The migration of a substitutional Mg impurity atom into a neighboring V_Rh in Rh (No. 225) (2.69 Å jump with fractional vector 0, 0.5, 0.5) was studied in RPBE + a wind-force scattering model (remark: the same calculation in r2SCAN missed its lab check; its sign is often wrong in transition metals), where its K (= Z*w·ρ, j ∥ jump direction, negative along the electron flow) equals 27 micro-ohm cm.
Within r2SCAN + a wind-force scattering model, the migration of a substitutional Mn impurity atom into a neighboring V_Mo in Mo (No. 229) (2.73 Å jump with fractional vector 0.5, 0.5, 0.5) (remark: this method missed its lab check; the functionals differ widely; its sign is often wrong in transition metals) is found to have a K (= Z*w·ρ, j ∥ jump direction, negative along the electron flow) of -34 micro-ohm cm.
The migration of a substitutional Sb impurity atom into a neighboring V_Ru in Ru (No. 194) (2.64 Å jump with fractional vector 0.33, 0.67, 0.5) was studied in r2SCAN + a wind-force scattering model (remark: this method missed its lab check; its sign is often wrong in transition metals), where its K (= Z*w·ρ, j ∥ jump direction, negative along the electron flow) equals 110 micro-ohm cm, its electron-wind coefficient K = Z*_wind ρ for current along c (negative for a push along the electron flow) equals 128 micro-ohm cm and its wind-force coefficient K, product of the wind effective valence and the resistivity, with current normal to the c axis (negative = pushed with the electron flow) equals 75 micro-ohm cm.
The jump of one matrix silicon atom into an adjacent vacant silicon site in TaSi2 (No. 180) (2.62 Å jump with fractional vector 0.32, 0.63, 0) was studied in r2SCAN + a wind-force scattering model (remark: this method missed its lab check; the calculated sign isn't robust; its sign is often wrong in transition metals), where its K (= Z*w·ρ, j ∥ jump direction, negative along the electron flow) equals 18 micro-ohm cm.
Within LAK + a wind-force scattering model, the jump of one matrix lutetium atom into an adjacent vacant lutetium site in LuAl2 (No. 227) (3.34 Å jump with fractional vector 0.25, 0.25, 0.25) (remark: the same calculation in r2SCAN missed its lab check; its sign is often wrong in transition metals) is found to have a K (= Z*w·ρ, j ∥ jump direction, negative along the electron flow) of -284 micro-ohm cm.
Within r2SCAN + a wind-force scattering model, the migration of a substitutional Ge impurity atom into a neighboring V_Cu in Cu (No. 225) (2.53 Å jump with fractional vector 0, 0.5, 0.5) (remark: this method missed its lab check) is found to have a K (= Z*w·ρ, j ∥ jump direction, negative along the electron flow) of -315 micro-ohm cm.
Within RPBE + a wind-force scattering model, the jump of one matrix aluminum atom into an adjacent vacant aluminum site in ZrAl3 (No. 139) (2.83 Å jump with fractional vector -0.5, -0.5, 0, from the 4c Al site to an equivalent one, D023 structure) (remark: the same calculation in r2SCAN missed its lab check; the calculated sign isn't robust; its sign is often wrong in transition metals) is found to have a K (= Z*w·ρ, j ∥ jump direction, negative along the electron flow) of -11 micro-ohm cm.
The migration of a substitutional In impurity atom into a neighboring V_Ag in Ag (No. 225) (2.9 Å jump with fractional vector 0, 0.5, 0.5) was studied in PBEsol + a wind-force scattering model (remark: the same calculation in r2SCAN missed its lab check), where its K (= Z*w·ρ, j ∥ jump direction, negative along the electron flow) equals -218 micro-ohm cm.
Within LAK + a wind-force scattering model, the migration of a substitutional Rh impurity atom into a neighboring V_Ta in Ta (No. 229) (2.86 Å jump with fractional vector 0.5, 0.5, 0.5) (remark: the same calculation in r2SCAN missed its lab check; its sign is often wrong in transition metals) is found to have a K (= Z*w·ρ, j ∥ jump direction, negative along the electron flow) of 45 micro-ohm cm.
The jump of one host Si atom into a neighboring Si vacancy in RhSi (Pnma) (3.62 Å jump with fractional vector 0.13, -0.5, -0.5) was studied in RPBE + a wind-force scattering model (remark: the same calculation in r2SCAN missed its lab check; may be far off, as the crystal has few carriers; its sign is often wrong in transition metals), where its K (= Z*w·ρ, j ∥ jump direction, negative along the electron flow) equals 529 micro-ohm cm.
Within RPBE + a wind-force scattering model, the jump of one matrix aluminum atom into an adjacent vacant aluminum site in Al3Ru2 (No. 139) (2.77 Å jump with fractional vector 0, 0, -0.19, from the 2a Al site to the 4e Al site) (remark: the same calculation in r2SCAN missed its lab check; its sign is often wrong in transition metals) is found to have a K (= Z*w·ρ, j ∥ jump direction, negative along the electron flow) of -83 micro-ohm cm.
The migration of a substitutional Co impurity atom into a neighboring V_Nb in Nb (No. 229) (2.86 Å jump with fractional vector 0.5, 0.5, 0.5) was studied in RPBE + a wind-force scattering model (remark: the same calculation in r2SCAN missed its lab check; its sign is often wrong in transition metals), where its K (= Z*w·ρ, j ∥ jump direction, negative along the electron flow) equals 78 micro-ohm cm.
The migration of a substitutional Rh impurity atom into a neighboring V_Ir in Ir (No. 225) (2.72 Å jump with fractional vector 0, 0.5, 0.5) was studied in RPBE + a wind-force scattering model (remark: the same calculation in r2SCAN missed its lab check; the calculated sign isn't robust; its sign is often wrong in transition metals), where its K (= Z*w·ρ, j ∥ jump direction, negative along the electron flow) equals -1 micro-ohm cm.
The jump of one matrix copper atom into an adjacent vacant copper site in AlCu3 (No. 59) (2.56 Å jump with fractional vector 0, 0.5, 0, from the 4e Cu site to an equivalent one, with the a axis shorter than b) was studied in PBEsol + a wind-force scattering model (remark: the same calculation in r2SCAN missed its lab check), where its K (= Z*w·ρ, j ∥ jump direction, negative along the electron flow) equals -119 micro-ohm cm.
The jump of one matrix titanium atom into an adjacent vacant titanium site in TiSi2 (No. 63) (3.57 Å jump with fractional vector 0, 0, 1) was studied in r2SCAN + a wind-force scattering model (remark: this method missed its lab check; its sign is often wrong in transition metals), where its K (= Z*w·ρ, j ∥ jump direction, negative along the electron flow) equals -348 micro-ohm cm.
Within RPBE + a wind-force scattering model, the jump of one matrix nickel atom into an adjacent vacant nickel site in Ni2Si (No. 62) (2.61 Å jump with fractional vector 0.37, 0, 0.27, from the 4c Ni site whose nearest neighbor is Si at 2.32 Å to the 4c Ni site whose nearest neighbor is Si at 2.29 Å) (remark: the same calculation in r2SCAN missed its lab check; its sign is often wrong in transition metals) is found to have a K (= Z*w·ρ, j ∥ jump direction, negative along the electron flow) of -79 micro-ohm cm.